DFT results

- Ta0.722Mo0.278Si2 (space group #180), random mixed crystal: r²SCAN (remark: Its Ta was calculated without spin, though such an ion may have a moment. In our three tests the state with spin was the lower, so these values may be a wrong state's) heat of mixing 9.8 meV per atom, Ω (regular solution model) 0.146 eV per shared site, density 8.38 g/cm3, V/V_Vegard − 1 0.0 %
- W0.5V0.5 (space group #229), random mixed crystal: r²SCAN heat of mixing -66.0 meV per atom, Ω (regular solution model) -0.264 eV per shared site, density 13.38 g/cm3, V/V_Vegard − 1 0.2 %
- ZnAlGaO4 (space group #227), random mixed crystal: r²SCAN heat of mixing 6.1 meV per atom, Ω (regular solution model) 0.085 eV per shared site, density 5.44 g/cm3, V/V_Vegard − 1 0.1 %
- Sr0.75Y0.25PtSn (space group #62), random mixed crystal: r²SCAN heat of mixing 14.9 meV per atom, Ω (regular solution model) 0.238 eV per shared site, density 9.36 g/cm3, V/V_Vegard − 1 0.0 %
- AgIn(Te0.9S0.1)2 (space group #122), random mixed crystal: r2SCAN+rVV10 heat of mixing 7.9 meV per atom, Ω (regular solution model) 0.175 eV per shared site, density 5.89 g/cm3, V/V_Vegard − 1 -0.2 %
- LaCu0.5Ga0.5O3 (space group #167), random mixed crystal: r²SCAN (remark: The cell didn't keep the structure that is given, since the atoms of one kind of site moved 0.19 Å together, so its values are those of a distorted form) heat of mixing 16.9 meV per atom, Ω (regular solution model) 0.338 eV per shared site, net spin magnetization 0.00 μ_B/atom, density 7.19 g/cm3, V/V_Vegard − 1 0.6 %
- SiGe (Ge content 10.9%) (space group #227), random mixed crystal: r²SCAN heat of mixing 3.2 meV per atom, Ω (regular solution model) 0.033 eV per shared site, density 2.68 g/cm3, V/V_Vegard − 1 -0.2 %
- Ni0.492Ir0.508 (space group Fm-3m), random alloy: r²SCAN heat of mixing 34.8 meV per atom, Ω (regular solution model) 0.139 eV per shared site, net spin magnetization 0.47 μ_B/atom, density 16.63 g/cm3, V/V_Vegard − 1 2.7 %
- CdMgTe (Cd content 48.6%) (space group #216), random mixed crystal: r2SCAN+rVV10 heat of mixing 2.1 meV per atom, Ω (regular solution model) 0.017 eV per shared site, density 4.76 g/cm3, V/V_Vegard − 1 -0.1 %
- V0.233Mn0.767B (space group Cmcm), random alloy: r²SCAN heat of mixing 34.7 meV per atom, Ω (regular solution model) 0.388 eV per shared site, net spin magnetization 0.80 μ_B/atom, density 6.29 g/cm3, V/V_Vegard − 1 0.7 %
- Ni0.75Co0.25O (space group #225), random mixed crystal: r2SCAN+U heat of mixing 3.1 meV per atom, Ω (regular solution model) 0.033 eV per shared site, density 6.69 g/cm3, V/V_Vegard − 1 0.0 %
- YV0.25Fe0.75O3 (space group #62), random mixed crystal: r2SCAN+U heat of mixing 1.6 meV per atom, Ω (regular solution model) 0.044 eV per shared site, net spin magnetization 0.00 μ_B/atom, density 5.64 g/cm3, V/V_Vegard − 1 0.0 %